SnVS2Se2 [C2/m] was studied in vdW-DF2, where its DOS within ~0.2 eV of E_F equals 0.581 states/eV per atom, its spin polarization near the Fermi level equals 51.57 % and its largest single-site spin moment (m_max) equals 1.051 μB. Zr4TaC5 [I4/mmm] was studied in DFT (PBEsol), where its DOS within ~0.2 eV of E_F equals 0.203 states/eV per atom, its Voigt–Reuss–Hill shear modulus equals 188.2 GPa, its isotropic Young's modulus in the Voigt–Reuss–Hill (VRH) scheme equals 453.9 GPa, its elastic stiffness constant C11 equals 497.8 GPa, its elastic stiffness constant C12 equals 161.0 GPa and its elastic stiffness constant C13 equals 111.2 GPa. A (001)-oriented slab of MnO (manganese oxide) (thickness: approx. 11 Å) was studied in DFT (PBEsol) (remark: not the ground state), where its DOS within ~0.2 eV of E_F equals 0.330 states/eV per atom, its spin polarization near the Fermi level equals 37.92 % and its largest single-site spin moment (m_max) equals 4.573 μB. A nanosheet of TaHf2S2Se4 [Cm] (2 monolayers) was studied in PBE+D3(BJ), where its DOS within ~0.2 eV of E_F equals 0.308 states/eV per atom. The (110) surface of RhCoAl2 [P4/mmm] (6.2 Å film) was studied in DFT (PBE), where its DOS within ~0.2 eV of E_F equals 0.564 states/eV per atom, its spin polarization near the Fermi level equals -17.90 % and its largest single-site spin moment (m_max) equals 0.442 μB. Within DFT (PBE), the (11-20) surface of WC-type TaC [P-6m2] (9.1 Å film) is found to have a DOS within ~0.2 eV of E_F of 0.550 states/eV per atom. a (11-20)-oriented Ge2SiC surface [P3m1] (slab thickness = 5.4 Å) was studied in DFT (PBEsol), where its DOS within ~0.2 eV of E_F equals 0.619 states/eV per atom. Within DFT (PBE), a (001)-oriented FeSi-type MnSi surface (slab thickness = 6.8 Å) is found to have a DOS within ~0.2 eV of E_F of 0.598 states/eV per atom, a spin polarization near the Fermi level of -33.02 % and a largest single-site spin moment (m_max) of 2.729 μB. The (100) surface of La2Sb [I4/mmm] (9.1 Å film) was studied in DFT (PBE), where its DOS within ~0.2 eV of E_F equals 1.259 states/eV per atom. A (010)-oriented slab of Zr-Ni compound ZrNi (thickness: approx. 10 Å) was studied in DFT (PBEsol), where its DOS within ~0.2 eV of E_F equals 0.944 states/eV per atom. The (100) surface of Sr-Pb compound Sr2Pb3 [P4/mbm] (slab thickness = 8.4 Å) was studied in optB88-vdW, where its DOS within ~0.2 eV of E_F equals 0.694 states/eV per atom. The (010) surface of Cu-Al compound CuAl4 [Immm] (slab thickness = 7.7 Å) was studied in DFT (PBEsol) (remark: doubtful), where its DOS within ~0.2 eV of E_F equals 0.393 states/eV per atom. Within r2SCAN+rVV10, a (100)-oriented Cd surface [I4/mmm] (slab thickness = 13.4 Å) is found to have a DOS within ~0.2 eV of E_F of 0.327 states/eV per atom. a (111)-oriented Cu3Au-type MnNi3 surface (slab thickness = 4.0 Å) was studied in DFT (PBE), where its DOS within ~0.2 eV of E_F equals 1.158 states/eV per atom, its spin polarization near the Fermi level equals -43.92 % and its largest single-site spin moment (m_max) equals 3.529 μB. Within DFT-LDA, the (010) surface of Zr2Ti2VN5 (zirconium titanium vanadium nitride) [Imm2] (slab thickness = 6.5 Å) is found to have a DOS within ~0.2 eV of E_F of 0.520 states/eV per atom and a largest single-site spin moment (m_max) of 0.000 μB. a (001)-oriented Ta3Ge4Si2 surface [C2] (slab thickness = 6.7 Å) was studied in DFT (PBEsol) (remark: doubtful), where its DOS within ~0.2 eV of E_F equals 0.695 states/eV per atom. A nanosheet of NbSSe [P63mc] (1 monolayer) was studied in DFT-LDA, where its DOS within ~0.2 eV of E_F equals 0.910 states/eV per atom. The (10-10) surface of hcp Ru [P63/mmc] (4.6 Å film) was studied in AM05, where its DOS within ~0.2 eV of E_F equals 1.419 states/eV per atom. Within optB86b-vdW, the (100) surface of Co2HfSi2 (cobalt hafnium silicide) [I4/mmm] (slab thickness = 7.5 Å) is found to have a DOS within ~0.2 eV of E_F of 1.013 states/eV per atom. Within DFT (PBE), ordered NiSi0.5Ge0.5 [Pmc21] is found to have a DOS within ~0.2 eV of E_F of 0.307 states/eV per atom. A (100)-oriented slab of Pd-Ni compound Pd2Ni3 (~7 Å thick ({211} of the parent cubic lattice), outermost Pd replaced by In) was studied in DFT (PBEsol), where its DOS within ~0.2 eV of E_F equals 1.391 states/eV per atom and its spin polarization near the Fermi level equals -65.04 %. Within DFT (PBEsol), the (100) surface of MoP2 [C2/m] (7.4 Å film) is found to have a DOS within ~0.2 eV of E_F of 0.446 states/eV per atom. FeB-type LaSi was studied in vdW-DF-cx, where its DOS within ~0.2 eV of E_F equals 0.891 states/eV per atom. The (100) surface of FeMoSi2 (iron molybdenum silicide) [P21] (slab thickness = 13.9 Å) was studied in r2SCAN+rVV10, where its DOS within ~0.2 eV of E_F equals 0.579 states/eV per atom, its spin polarization near the Fermi level equals -19.68 % and its largest single-site spin moment (m_max) equals 2.234 μB.